P2_1/c MoO2(10-1)/P3_221 SiO2(10-10) Schottky contact | r2SCAN+rVV10 with HSE06 band edges (remark: this method failed a lab check: a barrier's change between two metals on one substrate) | electron barrier height: 4.01 eV | hole barrier height: 3.85 eV
Zr5Si3/ZnS(110) contact | r2SCAN with HSE06 band edges (remark: this method failed a lab check: a barrier's change between two contacts on one III–V crystal; this method failed a lab check: a barrier's change between two nitrides or other such compounds on Si or Ge) | electron barrier height: 1.04 eV | hole barrier height: 2.32 eV
Ni(001) on an Al-terminated LiAlO2(101) substrate | r2SCAN+rVV10 with HSE06 band edges | electron barrier height: 3.24 eV
Pmmn Cu3Ge(100)/P4_2/mnm MgSb2O6(101) Schottky contact | r2SCAN+rVV10 with HSE06 band edges (remark: this method failed a lab check: a barrier's change between two metals on one substrate) | electron barrier height: 0.0162 eV | hole barrier height: 3.26 eV
NiSi/CdSe(0001) contact | r2SCAN with HSE06 band edges (remark: this method failed a lab check: a barrier's change between two contacts on one III–V crystal; this method failed a lab check: a barrier's change between two nitrides or other such compounds on Si or Ge) | electron barrier height: -0.200 eV | hole barrier height: 1.62 eV
P6/mmm LaCu2(10-11) on Fm-3m MgO(100), fit 2 | r2SCAN+rVV10 with HSE06 band edges (remark: this method failed a lab check: a barrier's change between two metals on one substrate) | electron barrier height: 2.53 eV | hole barrier height: 4.17 eV
C2/m TaTe2(20-1) on Fm-3m RbBr(100) | r2SCAN+rVV10 with HSE06 band edges (remark: this method failed a lab check: a barrier's change between two metals on one substrate) | electron barrier height: 3.64 eV | hole barrier height: 1.72 eV
P-6m2 MoP(10-10)/P4_2/mnm SnO2(100) Schottky contact | r2SCAN+rVV10 with HSE06 band edges (remark: this method failed a lab check: a barrier's change between two metals on one substrate) | electron barrier height: -0.0409 eV | hole barrier height: 2.89 eV
P63/mmc Ru(0001) on Cmcm InPO4(010) | r2SCAN+rVV10 with HSE06 band edges (remark: this method failed a lab check: a barrier's change between two metals on one substrate) | electron barrier height: 1.65 eV | hole barrier height: 2.87 eV
Fm-3m Cu(111) on Fm-3m NaBr(100), fit 2 | r2SCAN+rVV10 with HSE06 band edges (remark: this method failed a lab check: a barrier's change between two metals on one substrate) | electron barrier height: 2.23 eV | hole barrier height: 3.11 eV
Fm-3m NbC(100) on Fm-3m NaI(100) | r2SCAN+rVV10 with HSE06 band edges (remark: this method failed a lab check: a barrier's change between two metals on one substrate) | electron barrier height: 1.33 eV | hole barrier height: 3.14 eV
P6_3/mcm Nb5N6(0001)/Fm-3m SrSe(100) Schottky contact | r2SCAN+rVV10 with HSE06 band edges (remark: this method failed a lab check: a barrier's change between two metals on one substrate) | electron barrier height: 0.118 eV | hole barrier height: 2.82 eV
Rh(111) on a ZnWO4(010) substrate | r2SCAN+rVV10 with HSE06 band edges | electron barrier height: 0.829 eV
Tl(0001) contact to single-layer arsenene | r2SCAN+rVV10 with HSE06 band edges (remark: this method failed a lab check: a barrier's change between two contacts, against spectra) | electron barrier height: 0.557 eV | hole barrier height: 1.55 eV
Cmcm LaRh(010)/Fm-3m Cs2ZrCl6(110) Schottky contact | r2SCAN+rVV10 with HSE06 band edges (remark: this method failed a lab check: a barrier's change between two metals on one substrate) | electron barrier height: 0.396 eV | hole barrier height: 4.53 eV
Ta(110) on YAlO3(100) (orthorhombic perovskite structure) | r2SCAN+rVV10 with HSE06 band edges | electron barrier height: 2.89 eV
P-3m1 HfTe2(0001) on F-43m BeTe(111)B, fit 2 | r2SCAN+rVV10 with HSE06 band edges (remark: this method failed a lab check: a barrier's change between two metals on one substrate) | electron barrier height: 2.42 eV | hole barrier height: -0.0320 eV
amorphous Y0.8Hf0.2O0.97N0.42/4H-SiC stack | r2SCAN with hybrid band edges (remark: a learned potential made the glass; this method failed a lab check: barrier for electrons) | conduction-band offset ΔEc (Y0.8Hf0.2O0.97N0.42 minus 4H-SiC): -0.0200 eV
Pm-3m VTc(111)/Fm-3m CdF2(111) Schottky contact | r2SCAN+rVV10 with HSE06 band edges (remark: this method failed a lab check: a barrier's change between two metals on one substrate) | electron barrier height: 0.0358 eV | hole barrier height: 5.19 eV
Os/BeTe(001) contact | r2SCAN with HSE06 band edges (remark: this method failed a lab check: a barrier's change between two contacts on one III–V crystal; this method failed a lab check: a barrier's change between two nitrides or other such compounds on Si or Ge) | electron barrier height: 2.20 eV | hole barrier height: 0.203 eV
P6/mmm LaCu2(10-11) on Pmc21 AlGaN2(010) [wurtzite (10-10)] | r2SCAN+rVV10 with HSE06 band edges (remark: this method failed a lab check: a barrier's change between two metals on one substrate) | electron barrier height: 2.17 eV | hole barrier height: 2.22 eV
P6/mmm TaB2(0001)/P6_3mc GaN(0001)A Schottky contact, coincidence cell 2 | r2SCAN+rVV10 with HSE06 band edges (remark: this method failed a lab check: a barrier's change between two metals on one substrate) | electron barrier height: 1.04 eV | hole barrier height: 2.16 eV
Pbcn FeAl3Si2(001)/Fm-3m SrS(100) Schottky contact | r2SCAN+rVV10 with HSE06 band edges (remark: this method failed a lab check: a barrier's change between two metals on one substrate) | electron barrier height: 0.516 eV | hole barrier height: 2.90 eV
P-3m1 Co2AlSi2(01-11)/Fm-3m MgO(100) Schottky contact | r2SCAN+rVV10 with HSE06 band edges (remark: this method failed a lab check: a barrier's change between two metals on one substrate) | electron barrier height: 2.74 eV | hole barrier height: 3.95 eV
I41md NbAs(001) on R3m GeTe(11-20) | r2SCAN+rVV10 with HSE06 band edges (remark: this method failed a lab check: a barrier's change between two metals on one substrate) | electron barrier height: 0.659 eV
α-FeSi2/InAlP2(001) contact | r2SCAN with HSE06 band edges (remark: this method failed a lab check: a barrier's change between two contacts on one III–V crystal; this method failed a lab check: a barrier's change between two nitrides or other such compounds on Si or Ge) | electron barrier height: 1.04 eV | hole barrier height: 1.19 eV
Fm-3m VN(100)/P4mm BaTiO3(100) Schottky contact | r2SCAN+rVV10 with HSE06 band edges (remark: this method failed a lab check: a barrier's change between two metals on one substrate) | electron barrier height: 0.166 eV | hole barrier height: 3.12 eV
In(101) contact to single-layer GeSe | r2SCAN+rVV10 with HSE06 band edges (remark: this method failed a lab check: a barrier's change between two contacts, against spectra) | electron barrier height: 0.709 eV | hole barrier height: 1.16 eV
I4/mmm In(001)/I4/mcm Ba3TiS5(001) Schottky contact | r2SCAN+rVV10 with HSE06 band edges (remark: this method failed a lab check: a barrier's change between two metals on one substrate) | electron barrier height: 0.665 eV | hole barrier height: 1.54 eV
Pm-3m Ni3Si(111)/P-3m1 Ge2Sb2Te5(0001) Schottky contact | r2SCAN+rVV10 with HSE06 band edges (remark: this method failed a lab check: a barrier's change between two metals on one substrate) | electron barrier height: -0.00266 eV | hole barrier height: 0.335 eV
Hf(0001) on ThO2(111) (fluorite structure) | r2SCAN+rVV10 with HSE06 band edges | electron barrier height: 1.36 eV
Ir(111) on ZnO(10−10) (wurtzite structure) | r2SCAN+rVV10 with HSE06 band edges | electron barrier height: 0.559 eV; vs measured: Ir on ZnO: Schottky barrier for electrons 0.54 eV ((0001) face, Zn-terminated, n-type)